Computed values

compound, space group, system, functional, remark, result
a free-standing (111) film of 10 cation layers cut from polar orthorhombic (Pca21) Hf0.5Zr0.5O2, -, "polar axis c, Hf and Zr in alternate planes, with 1 × (OH⁻ added on the positive face and H⁺ added on the negative face) per 45 Å² cell", one-shot HSE06 on r2SCAN+rVV10 orbitals and geometries, not checked against measurements; sensitive to the arrangement of H; the k-mesh can miss a band edge, ionization energy I at the face with positive polarization charge 7.34 eV; ionization potential (IP) of the negative polar face 6.40 eV; depth of the conduction band minimum below the vacuum level of the positive polar face 2.35 eV; electron affinity of the negative polar surface 1.41 eV; calculated electronic band gap (counting any surface states) 5.0 eV
A-La₂O₃, -, "Si_La-V_O pair, charge +1, at a 4-fold site of O, C1 but nearly Cs symmetry, atom: the defect's Si, with 3 O as neighbours", DFT (r2SCAN), -, "highest single-atom vibrational wavenumber with all other atoms frozen 494 cm^-1; ν̃_E (intermediate-stiffness axis, all other atoms fixed) 451 cm^-1; lowest principal Einstein frequency of the atom with the rest of the lattice held fixed 434 cm^-1"
bare CoO(100), -, "reaction Co(acnac)2* + 2 H* (on O) → Co vacancy holding 2 H + Co(acnac)2(g) (acnac = 4-iminopent-2-en-2-olate) at a top Co atom (originally bonded to 5 O), 1.42 nm² cell", RPBE//r2SCAN+rVV10, not checked against measurements; a structure isn't fully relaxed; another spin state is close in energy, energy cost of releasing the etch product from the surface into the gas phase -1.14 eV
HNMe2 adsorbed on bare NiO(100), -, "coverage 0.73 per nm², intact", r2SCAN+rVV10, no Hubbard U, "surface deformation energy 0.13 eV; distortion energy of the adsorbate, E_dist,ads 0.02 eV; adsorbate-surface interaction energy E_int at the adsorbed geometry -1.47 eV; nonlocal correlation contribution to the adsorption energy (dispersion) -0.32 eV"
beta-Ga₂O₃, -, "Al_Ga-Li_Ga pair, charge -1, spin 1/2, on the Ga site with 4 O at a mean 1.84 Å and the Ga site with 6 O at a mean 2.00 Å, about C1 symmetry, nucleus: Ga with 4 O at 1.83 to 1.86 Å, 4.27 Å from the atom with the most spin", PBEsol on HSE06 geometries, -, ⁶⁹Ga nuclear quadrupole coupling eQV_zz/h 14.5 MHz; net spin within the atom's Voronoi cell -0.001 electrons
substitutionally S-doped Σ9 (221)[11̄0] symmetric tilt boundary in fcc Cu, -, "coverage of 1 S per 0.39 nm² of grain boundary, strained in tension perpendicular to the boundary at 0 K without Poisson contraction, 80-site bicrystal supercell with a smallest lateral dimension of 5.1 Å and boundaries separated by 12 Å", DFT (PBEsol), not checked against measurements; usually a few % past an instability, "ideal strength in tension, taken as the highest normal stress 13.4 GPa"
clean monoclinic HfO₂(001) slab, -, "F atom (bonded to 2 Hf of the surface) of reacted SiF4 (split into F3Si (on Hf and O) and F (on Hf)), surface concentration Γ = 0.95 nm⁻²", HSE06 ΔSCF on r2SCAN+rVV10 geometries, "its lab check passed, but had no case like this; the surface is metastable, as it has a lower form; other products may be lower", binding energy Eb of the fluorine 1s level with respect to the vacuum level of the surface without adsorbates (calibrated to one measured line) 690.54 eV
hexagonal Ru, "P6₃/mmc, No. 194", "interstitial B paired with Cu substituting for Ru, supercell of 96 sites, pair distance 1.94 Å, 2 shared host neighbours, B with 5 neighbouring Ru", DFT (r2SCAN), not checked against measurements, binding energy (positive for attraction) 0.237 eV
α-AlF₃(011̄2) at its sixfold-coordinated site, -, "vacancy left by removing a top Al atom (originally bonded to 6 F) and 3 F, A = 1.92 nm² per surface cell", HSE06-D3(BJ)//r2SCAN+rVV10, not checked against measurements, change in energy once the other metal atoms can change sites -0.40 eV
reaction [Fe(C₂H₇O₇P₂)(H₂O)₅]⁺ ⇌ [Fe(C₂H₆O₇P₂)(H₂O)₄] + H₂O + H⁺ in aqueous solution, -, "ligand, in any protonation state: 1-hydroxyethane-1,1-diphosphonate", r2SCAN-D4/SMD//B3LYP-D4 with 12 explicit outer waters, the same calculation in ωB97M-V/SMD missed its lab check; the method's mean absolute error on like measurements is 2.6 log units, acid dissociation constant (pKa) at 25 °C -0.8
amorphous SiO₂ with 4.1 × 10¹⁴ F atoms/cm², -, "etch step (*O)2SiF2 + HF(g) + NH3(g) → (*O)SiF3 + *OH + NH3(g) (HF breaking the Si-O back bond, with NH3 as the proton's relay; once the site has reacted with 1 HF), central Si with r(Si–F) = 1.56, 1.57 Å and r(Si–O) = 1.60, 1.60 Å before reaction, scissile bond 1.60 Å, A_cell = 1.45 nm²", r2SCAN+rVV10, "one patch of a glass that a learned potential made; one site of one small amorphous model; the surface is metastable, as it has a lower form", "Δμ⊥ per cell (outward positive, post-step minus pre-step surface, any gas product gone) 0.14 e Å"
bare Ge(100) in the p(2×2) buckled-dimer reconstruction, -, "surface Ge atom (bonded to 2 Ge, and to Mo of the adsorbate; 0.1 Å below the adsorbate-free surface's top heavy atom) beside the adsorbed product of the step MoO2Cl* → MoO2* + Cl* (earlier: MoO2Cl2 dissociates at its bond to Cl), surface concentration Γ = 0.78 nm⁻²", r2SCAN+rVV10, the product may have lower forms, minimum Ge–Ge bond length 2.47 Å; max. Ge-Ge bond distance 2.49 Å; length of the Ge-Mo bond to the adsorbed species 2.43 Å
"Si(111), with one OH on each top Si atom", -, "reaction O-H* + SiH3(NiPr2) → O-SiH3* + HNiPr2 (first ligand exchange), lateral cell size 1.15 nm²", rev-vdW-DF2//r2SCAN+rVV10, not checked against measurements, adsorption energy prior to reaction (negative values indicate binding) -0.55 eV; net energy change from isolated reactants to isolated products -0.72 eV; reaction energy from isolated reactants to adsorbed products (before desorption) -1.03 eV; desorption energy of the gaseous byproduct 0.32 eV
cubic GaAs, -, "Ga_As-N_As pair, ground-state configuration in each charge state", hybrid DFT (HSE06), -, "V_rel (q = -2, EF = VBM) -23.0 Å3; relaxation volume of the defect with charge -2, electron chemical potential at the CBM -60.8 Å3; biaxial strain coefficient of the defect formation energy ((001) plane, tensile positive), lowest value over all orientations, charge state -2, Fermi energy at the valence-band edge 115 meV/%; maximum dE_f/dε over defect orientations for biaxial tensile strain in the (001) plane, q = -2, EF at the VBM 128 meV/%; strain derivative of the defect formation energy for uniaxial stress along [110] (tensile strain positive), charge state -2, EF at the VBM, minimum over defect orientations 50 meV/%; maximum strain derivative of the defect formation energy over orientations, uniaxial tension along [110], charge state -2, Fermi level at the VBM 67 meV/%"
beta-Si3N4, P63/m, "C on N's site next to Mg on Si's site, in its lowest form at each charge", DD-r2SCAN, the supercell may bias an open shell's anisotropy; not checked against measurements, "algebraically smallest eigenvalue of Pij, the elastic dipole tensor, in the 0 charge state (positive if the crystal expands) 3.7 eV; intermediate eigenvalue of the elastic dipole tensor in charge state 0 (positive for lattice expansion) 17.0 eV; largest principal value of the elastic dipole tensor in charge state 0 (positive for lattice expansion) 25.4 eV"
CHCCH(O)CHCCH(ads) → CHCCHCH(O)CC(ads) + H(ads) on the Rh(100) surface, -, -, r2SCAN+rVV10//rev-vdW-DF2, the same calculation in rev-vdW-DF2 missed its lab check, activation energy from the adsorbed reactant 0.88 eV
N on O's site in amorphous Ga-Zn oxide (Ga:Zn = 2:1), -, "at an O site originally bonded to Ga at 1.94 Å, Zn at 1.97 Å, Zn at 1.98 Å, Ga at 2.13 Å", HSE06 (relaxed in HSE06), "a learned potential made the glass; not checked against measurements, and a related check on crystals missed; one site in one model; includes a lasting rearrangement of the glass", effective U of the defect -0.81 eV
monoclinic ZrO₂, -, "Cl_O-Hᵢ pair, charge +1, spin 1/2, on the O site with 3 Zr at a mean 2.09 Å, about C1 symmetry, nucleus: O with 4 Zr at 2.14 to 2.27 Å, 2.2 Å from the atom with the most spin", hybrid DFT (HSE06), this charge is never the stable one, isotropic part of the ¹⁷O hyperfine tensor 2.28 MHz; anisotropic part b of the ¹⁷O hyperfine interaction (A∥ = a_iso + 2b) -2.81 MHz; nuclear quadrupole coupling constant of ¹⁷O -0.76 MHz; asymmetry parameter η 0.79; net spin within the atom's Voronoi cell 0.031 electrons; l = 1 component of the spin population in the atom's PAW sphere 0.004 electrons
Cl_O defect in a-In-Ga-Zn-O with a cation ratio of In:Ga:Zn = 1:3:6, -, "O site, d(O–Zn) = 1.93, 1.98, 2.00, 2.11 Å in the pristine structure", hybrid DFT (HSE06), a learned potential made the glass; not checked against measurements; one site in one model, "Fermi level, counted upwards from the conduction band minimum, at which the ion takes two electrons and parts into a neutral O vacancy and a distant ion (charge +1) 0.51 eV"
non-crystalline In-Zn oxide of metal composition In:Zn = 1:2, -, hydroxyl's O at interstitial H (charge -1; with two electrons trapped on metals), LAK ΔSCF on r2SCAN geometries, a learned potential made the glass; most sites may ionize in a larger cell; most sites include a lasting rearrangement of the glass; most sites are probably less stable than at charge +1, 1-sigma scatter of the oxygen 1s core-electron binding energy shift (ΔCEBE) across 29 sites 0.44 eV
non-crystalline In-Zn oxide of metal composition In:Zn = 2:1, -, "O atom (of a hydroxyl; neighbours Zn at 2.05 Å (which has 4 O), In at 2.21 Å (5 O), In at 2.26 Å (4 O); H at 0.975 Å; 0.97 Å from the defect) at interstitial H (charge -1; as a hydroxyl; nearest metals Zn at 2.5 Å, Zn at 2.6 Å, Zn at 2.6 Å, In at 2.7 Å and In at 2.8 Å)", r2SCAN ΔSCF, "a learned potential made the glass; it may ionize in a larger cell; metals trap two of the electrons, and in HSE06 such forms are almost never as stable as charge +1; without the cell's charged background, about 0.2 eV higher per unit of positive charge", ΔEB(O 1s) with respect to the pristine-film O average 1.69 eV
the aqueous cleavage of the Si-O bond of Si-OH at a bridgehead of the cage Si(OSiH2O)3SiH (a cluster model of SiO2) by H3PO4, -, "3 further explicit waters, etchant at 1 mol/L, associative path", ωB97M-V/C-PCM//B3LYP-D4, this method missed its lab check, "ΔGRC relative to isolated reactants (T = 25 °C) 23.6 kJ/mol; free energy of the Si–O bond-forming transition state TS1 relative to the isolated reactants at 25 °C 60.6 kJ/mol; Gibbs energy change from the separated reactants to the first intermediate (adduct) at 25 °C 52.1 kJ/mol; relative free energy at 25 °C of the adduct formed as the second intermediate, with the sum of the isolated reactants set to zero 62.5 kJ/mol; Gibbs free energy of TS3 (Si-O bond cleavage) relative to the separated reactants at 25 °C 63.6 kJ/mol; ΔG(separated reactants → product complex) at 25 °C 13.2 kJ/mol"
"GaN, layered hexagonal, buckling suppressed by constraint, cation-site dopants Mg (16.7%) and Si (16.7%)", -, "εxx = εyy = 0% referred to the wurtzite phase's (0001) plane, one SQS realization, Ga₃₂Mg₈Si₈N₄₈", DFT (LDA), not checked against measurements, energy referenced to the wurtzite film 517.2 meV per formula unit
N2O adsorbed on Mo(110) precovered with 1.7 PhEt per nm², -, "1.75 nm² cell, PhEt: ethylbenzene", rev-vdW-DF2, it may split as it lands; the search may have missed a lower arrangement of the layer, net Bader charge of the adsorbate -1.72 e; adsorption-induced work function change 0.15 eV; wavenumber of the stiffest harmonic adsorbate mode 1080 cm^-1